Calculations on Gd2SiO4Te (Pbcm) (at 300 K) with DFT (r2SCAN) yield a lattice thermal conductivity within one 100 nm grain (a) of 1.9 W/(m K), a lattice thermal conductivity within one 100 nm grain (b) of 2.6 W/(m K) and a lattice thermal conductivity within one 100 nm grain (c) of 1.6 W/(m K). With DFT (r2SCAN), we obtain for Sm4N2S3 (C2/m) (at 600 K) a lattice thermal conductivity within one 100 nm grain (a) of 1.6 W/(m K), a lattice thermal conductivity within one 100 nm grain (b) of 4.0 W/(m K) and a lattice thermal conductivity within one 100 nm grain (c) of 1.9 W/(m K). Calculations on rhombohedral Ag3NSeO3 (R3c) (300 K) with DFT (r2SCAN) yield a lattice thermal conductivity within one 100 nm grain (a) of 0.77 W/(m K), a lattice thermal conductivity within one 100 nm grain (b) of 0.77 W/(m K) and a lattice thermal conductivity within one 100 nm grain (c) of 0.85 W/(m K). With DFT (r2SCAN), we obtain for triclinic NaPr(SeO4)2 (P-1) (300 K) a lattice thermal conductivity within one 100 nm grain (a) of 1.2 W/(m K), a lattice thermal conductivity within one 100 nm grain (b) of 1.0 W/(m K) and a lattice thermal conductivity within one 100 nm grain (c) of 1.0 W/(m K). With r2SCAN+rVV10, we obtain for tetragonal Cd2GeSiAs4 (I-4) (300 K) a lattice thermal conductivity within one 100 nm grain (a) of 3.0 W/(m K), a lattice thermal conductivity within one 100 nm grain (b) of 3.0 W/(m K) and a lattice thermal conductivity within one 100 nm grain (c) of 2.4 W/(m K). With DFT (r2SCAN), we obtain for monoclinic TlSmW2O8 (C2/c) (300 K) a lattice thermal conductivity within one 100 nm grain (a) of 1.7 W/(m K), a lattice thermal conductivity within one 100 nm grain (b) of 1.1 W/(m K) and a lattice thermal conductivity within one 100 nm grain (c) of 2.1 W/(m K). Calculations on monoclinic Mn5SnO12 (C2/m) (600 K) with r2SCAN+U+rVV10 yield a lattice thermal conductivity within one 100 nm grain (a) of 22 W/(m K), a lattice thermal conductivity within one 100 nm grain (b) of 20 W/(m K) and a lattice thermal conductivity within one 100 nm grain (c) of 1.4 W/(m K). With DFT (r2SCAN), we obtain for triclinic TlPTeO5 (P-1) (300 K) a lattice thermal conductivity within one 100 nm grain (a) of 1.5 W/(m K), a lattice thermal conductivity within one 100 nm grain (b) of 0.63 W/(m K) and a lattice thermal conductivity within one 100 nm grain (c) of 0.71 W/(m K). With DFT (r2SCAN), we obtain for tetragonal ZnAlBS4 (I-4) (300 K) a lattice thermal conductivity within one 100 nm grain (a) of 5.0 W/(m K), a lattice thermal conductivity within one 100 nm grain (b) of 5.0 W/(m K) and a lattice thermal conductivity within one 100 nm grain (c) of 6.1 W/(m K). With DFT (r2SCAN), we obtain for monoclinic Dy2OS2 (P2_1/c) (300 K) a lattice thermal conductivity within one 100 nm grain (a) of 2.2 W/(m K), a lattice thermal conductivity within one 100 nm grain (b) of 2.8 W/(m K) and a lattice thermal conductivity within one 100 nm grain (c) of 2.5 W/(m K). Calculations on monoclinic Na3Mn2SbO6 (C2/m) (600 K) with r2SCAN+U yield a lattice thermal conductivity within one 100 nm grain (a) of 2.6 W/(m K), a lattice thermal conductivity within one 100 nm grain (b) of 2.5 W/(m K) and a lattice thermal conductivity within one 100 nm grain (c) of 1.9 W/(m K). Calculations on tetragonal Cs2PdI2Br4 (I4/mmm) (300 K) with r2SCAN+rVV10 yield a lattice thermal conductivity within one 100 nm grain (a) of 0.41 W/(m K), a lattice thermal conductivity within one 100 nm grain (b) of 0.41 W/(m K) and a lattice thermal conductivity within one 100 nm grain (c) of 0.46 W/(m K). Calculations on InAlS3 (Cmc21) (at 600 K) with r2SCAN+rVV10 yield a lattice thermal conductivity within one 100 nm grain (a) of 2.8 W/(m K), a lattice thermal conductivity within one 100 nm grain (b) of 0.43 W/(m K) and a lattice thermal conductivity within one 100 nm grain (c) of 2.1 W/(m K). With DFT (r2SCAN), we obtain for orthorhombic MgCd2ZnO4 (Imma) (300 K) a lattice thermal conductivity within one 100 nm grain (a) of 3.6 W/(m K), a lattice thermal conductivity within one 100 nm grain (b) of 3.2 W/(m K) and a lattice thermal conductivity within one 100 nm grain (c) of 3.0 W/(m K). Calculations on hexagonal GaS (gallium(II) sulfide) (P-6m2) (300 K) with r2SCAN+rVV10 yield a lattice thermal conductivity within one 100 nm grain (a) of 18 W/(m K), a lattice thermal conductivity within one 100 nm grain (b) of 18 W/(m K) and a lattice thermal conductivity within one 100 nm grain (c) of 0.97 W/(m K). Calculations on Y2ScN3 (P-3m1) (at 300 K) with DFT (r2SCAN) yield a lattice thermal conductivity within one 100 nm grain (a) of 9.0 W/(m K), a lattice thermal conductivity within one 100 nm grain (b) of 9.0 W/(m K) and a lattice thermal conductivity within one 100 nm grain (c) of 7.5 W/(m K). Calculations on monoclinic Ag2ZnF8 (P2_1/c) (300 K) with DFT (r2SCAN) yield a lattice thermal conductivity within one 100 nm grain (a) of 1.9 W/(m K), a lattice thermal conductivity within one 100 nm grain (b) of 0.86 W/(m K) and a lattice thermal conductivity within one 100 nm grain (c) of 1.5 W/(m K). Calculations on Al2S3 (I41/amd) (at 600 K) with DFT (r2SCAN) yield a lattice thermal conductivity within one 100 nm grain (a) of 2.5 W/(m K), a lattice thermal conductivity within one 100 nm grain (b) of 2.5 W/(m K) and a lattice thermal conductivity within one 100 nm grain (c) of 2.2 W/(m K). Calculations on orthorhombic BaMgSi (Pnma) (300 K) with DFT (r2SCAN) yield a lattice thermal conductivity within one 100 nm grain (a) of 1.6 W/(m K), a lattice thermal conductivity within one 100 nm grain (b) of 2.1 W/(m K) and a lattice thermal conductivity within one 100 nm grain (c) of 1.3 W/(m K). With DFT (r2SCAN), we obtain for orthorhombic Mg3Ti2O7 (Cmc2_1) (300 K) a lattice thermal conductivity within one 100 nm grain (a) of 2.6 W/(m K), a lattice thermal conductivity within one 100 nm grain (b) of 3.4 W/(m K) and a lattice thermal conductivity within one 100 nm grain (c) of 3.2 W/(m K). Calculations on monoclinic Y4OsBr4 (C2/c) (300 K) with r2SCAN+rVV10 yield a lattice thermal conductivity within one 100 nm grain (a) of 0.86 W/(m K), a lattice thermal conductivity within one 100 nm grain (b) of 0.85 W/(m K) and a lattice thermal conductivity within one 100 nm grain (c) of 2.1 W/(m K). With r2SCAN+rVV10, we obtain for Y2Te2S (Ibam) (at 600 K) a lattice thermal conductivity within one 100 nm grain (a) of 0.76 W/(m K), a lattice thermal conductivity within one 100 nm grain (b) of 0.92 W/(m K) and a lattice thermal conductivity within one 100 nm grain (c) of 0.85 W/(m K). Calculations on alpha-BP3N6 (600 K) with DFT (r2SCAN) yield a lattice thermal conductivity within one 100 nm grain (a) of 16 W/(m K), a lattice thermal conductivity within one 100 nm grain (b) of 16 W/(m K) and a lattice thermal conductivity within one 100 nm grain (c) of 12 W/(m K). With r2SCAN+rVV10, we obtain for triclinic BaV2O2F8 (P-1) (600 K) a lattice thermal conductivity within one 100 nm grain (a) of 0.89 W/(m K), a lattice thermal conductivity within one 100 nm grain (b) of 1.0 W/(m K) and a lattice thermal conductivity within one 100 nm grain (c) of 0.91 W/(m K). With r2SCAN+U, we obtain for ZnFeGaO4 (Imma) (at 600 K) a lattice thermal conductivity within one 100 nm grain (a) of 5.5 W/(m K), a lattice thermal conductivity within one 100 nm grain (b) of 5.4 W/(m K) and a lattice thermal conductivity within one 100 nm grain (c) of 5.4 W/(m K). Calculations on BaSrNF (R3m) (at 300 K) with DFT (r2SCAN) yield a lattice thermal conductivity within one 100 nm grain (a) of 2.9 W/(m K), a lattice thermal conductivity within one 100 nm grain (b) of 2.9 W/(m K) and a lattice thermal conductivity within one 100 nm grain (c) of 1.4 W/(m K). With DFT (r2SCAN), we obtain for Ca2ZnMoO6 (P21/c) (at 300 K) a lattice thermal conductivity within one 100 nm grain (a) of 2.7 W/(m K), a lattice thermal conductivity within one 100 nm grain (b) of 2.5 W/(m K) and a lattice thermal conductivity within one 100 nm grain (c) of 2.9 W/(m K). Calculations on CdCl2-type NiCl2 (R-3m) (at 600 K) with r2SCAN+U+rVV10 yield a lattice thermal conductivity within one 100 nm grain (a) of 6.0 W/(m K), a lattice thermal conductivity within one 100 nm grain (b) of 6.0 W/(m K) and a lattice thermal conductivity within one 100 nm grain (c) of 0.53 W/(m K). With DFT (r2SCAN), we obtain for orthorhombic CuPtPS2 (Cmc2_1) (600 K) a lattice thermal conductivity within one 100 nm grain (a) of 5.7 W/(m K), a lattice thermal conductivity within one 100 nm grain (b) of 1.6 W/(m K) and a lattice thermal conductivity within one 100 nm grain (c) of 4.2 W/(m K). With DFT (r2SCAN), we obtain for orthorhombic MgGaRhO4 (Imma) (600 K) a lattice thermal conductivity within one 100 nm grain (a) of 12 W/(m K), a lattice thermal conductivity within one 100 nm grain (b) of 14 W/(m K) and a lattice thermal conductivity within one 100 nm grain (c) of 9.2 W/(m K). Calculations on monoclinic Ba2GeO4 (barium orthogermanate) (P2_1/c) (300 K) with DFT (r2SCAN) yield a lattice thermal conductivity within one 100 nm grain (a) of 0.80 W/(m K), a lattice thermal conductivity within one 100 nm grain (b) of 1.1 W/(m K) and a lattice thermal conductivity within one 100 nm grain (c) of 0.75 W/(m K). Calculations on rhombohedral Mn2FeCr3O8 (R-3m) (300 K) with r2SCAN+U yield a lattice thermal conductivity within one 100 nm grain (a) of 12 W/(m K), a lattice thermal conductivity within one 100 nm grain (b) of 12 W/(m K) and a lattice thermal conductivity within one 100 nm grain (c) of 11 W/(m K).